Computed values

Calculations on La2TiO5 (Pnma) with r²SCAN yield a maximum directional lattice thermal conductivity at 300 K from the Boltzmann transport equation with r2SCAN of 4.35 W m-1 K-1.

Calculations on K6MgO4 (P63mc) with r2SCAN+rVV10 yield a mean atomic volume of 18.1 Å^3/atom.

With r²SCAN, we obtain for Bi4Pd3Ca2 (I4/mmm) a net spin moment of 0.00 μB per atom.

Calculations on Cu5As (Cmmm) with r2SCAN+rVV10 yield a hyperbolic window width ΔE of 0.00 eV, a CIELAB chroma of 4, a L* of 79, a color coordinate a* of 2, a color coordinate b* of 3 and a minimum plasma frequency over polarization directions of 6.43 eV.

Calculations on Sb3Te2 (R-3m) with r2SCAN+rVV10 yield a D_calc of 6.60 g/cm³, an energy relative to competing phases of 36 meV atom⁻¹, an E_coh of 2.73 eV per atom and a density of states at the Fermi level of 0.54 per eV per atom.

With a fit to the RPA's screening (on r2SCAN's bands), we obtain for chalcopyrite zinc silicon arsenide a screening wave vector of 1.22 Å⁻¹.

With HSE06 with spin-orbit coupling, we obtain for chromium dinitride (CrN2) (P63/mmc) a computed bandgap energy of 0.66 eV.

With Boltzmann equation in r2SCAN+rVV10, we obtain for GaAlSb2 (R3m) an off-diagonal share of the lattice thermal conductivity at 300 K from r2SCAN Boltzmann transport of 0.13 %, a max-to-min anisotropy ratio of the phonon thermal conductivity at 300 K from r²SCAN BTE calculations of 1.09, a worst-direction phonon thermal conductivity k_ph at 300 K (Boltzmann transport, r2SCAN) of 38.05 W m-1 K-1, a mean relative phonon linewidth at 300 K (BTE, r2SCAN) of 0.39 % and a BTE-calculated mean phonon thermal conductivity κ_ph at 300 K using the r²SCAN functional of 40.24 W m-1 K-1.

Calculations on GaFe6 (R-3m) with r²SCAN yield a modulus of rigidity (G) of 71 GPa and a Young's modulus E of 188 GPa.

With Meep, on r2SCAN, we obtain for Pm6HgSe4 (Cmcm) an extinction ratio of the wire-grid polariser at a wavelength of 365 nm of 11.4 dB and a wire-grid polarizer transmittance at 365 nm of 61 %.

Calculations on TiZr3Ge4O12 (Pm) with r2SCANh yield a mean atomic volume of 13.7 Å^3/atom.

With r2SCAN+U, we obtain for CrTlAsO6 (C2) a computed bandgap energy of 0.53 eV.

Calculations on SnAg3Mg (P21/m) with r²SCAN yield a net spin moment of 0.00 μB per atom.

Calculations on In7Ba2Ge (P4mm) with r²SCAN yield a D_calc of 6.47 g/cm³, an energy relative to competing phases of 18 meV atom⁻¹, an E_coh of 2.95 eV per atom and a density of states at the Fermi level of 0.26 per eV per atom.

With r2SCAN+rVV10, we obtain for Nb5Se4 (I4/m) a majority-minus-minority spin polarisation of the current of 0.00 %, a root mean square Fermi velocity of 3.55 10⁵ m/s, a smallest principal plasma frequency of 2.80 eV, a resistivity–mean free path product of 20.6 10⁻¹⁶ Ω m², a ρ × λ (best axis) of 14.9 10⁻¹⁶ Ω m² and a product of bulk resistivity and mean free path along the least favourable axis of 25.6 10⁻¹⁶ Ω m².

Calculations on InScTe3 (C2/m) with a fit to the RPA's screening (on r2SCAN's bands) yield a screening wave vector of 1.15 Å⁻¹.

Calculations on HgMgSe2 (Pmn21) with r2SCAN+rVV10 yield a static k value of 12.6.

With r2SCAN+rVV10, we obtain for BiSb3Te6 (Pm) an E_f of -0.17 eV per atom.

Calculations on Cu2MgSiS4 (Pmn21) with r2SCAN's bands fitted to HSE06's (with spin-orbit coupling) yield an electronic band gap used (HSE06 hybrid functional, spin-orbit effects included) of 3.11 eV.

With rev-vdW-DF2, we obtain for SrBiS2F (P4/nmm) an E_f of -1.90 eV per atom.

Calculations on ZnGeAsP (I212121) with an optimally tuned hybrid (PBE-based, with a spin-orbit correction) yield a computed direct–fundamental bandgap difference (optimally tuned hybrid functional) of 0.05 eV.

Calculations on ZnCd2MgTe4 (I-4) with HSE06 yield a computed smallest direct band-gap energy E_g,dir of 2.05 eV, a D_calc of 5.13 g/cm³ and an energy relative to competing phases of 6 meV atom⁻¹.

Calculations on Ga16Pd3Y4 (P4/mmm) with r²SCAN yield a bulk modulus of 91 GPa.

With HSE06, we obtain for Sb2AsSe2 (C2/m) a computed smallest direct band-gap energy E_g,dir of 0.56 eV.

Calculations on Cr2PdO6 (P42/mnm) with r2SCAN+U yield an E_f of -1.55 eV per atom.

With r²SCAN, we obtain for Ho2Pt8B (Pm) a D_calc of 17.71 g/cm³, an energy relative to competing phases of 53 meV atom⁻¹ and a density of states at the Fermi level of 0.48 per eV per atom.

Calculations on BeAg2GeO4 (Pc) (temperature: 300, bands: hse06, carriers: holes, doping: 19) with perturbation theory (r2SCAN) yield an ion-clamped dielectric constant passed to AMSET of 4.3.

With HSE06, we obtain for wurtzite zinc telluride a net spin moment of 0.00 μB per atom.

Calculations on InGeSe3 (P-31m) with r²SCAN yield an E_f of -0.52 eV per atom.

Calculations on NiMgBr4 (R-3m) with HSE06 (remark: without spin-orbit coupling) yield a minimum vertical separation between the two lowest conduction bands near the CBM (HSE06, up to 5 eV) of 0.12 eV and a mean conduction-band effective mass parallel to the layers from HSE06 of 1.56 m_0.

Calculations on wolframite indium niobate with r²SCAN yield a maximum directional lattice thermal conductivity at 300 K from the Boltzmann transport equation with r2SCAN of 12.34 W m-1 K-1.

Calculations on Al3GaN4 (Pmn21) (temperature: 300) with Boltzmann equation in r2SCAN yield a BTE-calculated mean phonon thermal conductivity κ_ph at 300 K using the r²SCAN functional of 119.69 W m-1 K-1, a worst-direction phonon thermal conductivity k_ph at 300 K (Boltzmann transport, r2SCAN) of 109.26 W m-1 K-1, a max-to-min anisotropy ratio of the phonon thermal conductivity at 300 K from r²SCAN BTE calculations of 1.16, a mean phonon Γ/ω (r2SCAN, 300 K) of 0.3 % and an off-diagonal share of the lattice thermal conductivity at 300 K from r2SCAN Boltzmann transport of 0.00 %.